Calculated properties

- 2H-molybdenum ditelluride (P6_3/mmc), Fe atom occupying a Mo lattice site, -2% (0001) epitaxial strain, dopant fraction 1/8: rev-vdW-DF2 substitutional energy 1.50 eV
- orthorhombic NbMo(010) surface (Cmmm), 4.5 Å thin film: GGA-PBEsol mean nearest-neighbour distance 2.642 angstrom, slab thickness between the outermost nuclei 2.282 angstrom, shortest interatomic distance 2.529 angstrom
- orthorhombic PtSi (Pnma), Pd substituting for Pt, 1 in 16: GGA-PBEsol near-Fermi-level density of states (DOS, window half-width ≈ 0.4 eV) 0.249 states/eV per atom
- GaAl4As5 (I-4), (100) surface, 4.5 Å film: r²SCAN (remark: doubtful: it includes the strain energy of another functional's geometry) surface energy 1.45 J/m^2